- CuAl(11-2) (C2/m)/InOF(101) (Fddd): r²SCAN+rVV10 (remark: this method failed a lab check: work of separation) work of separation (WoS) 1.95 J m-2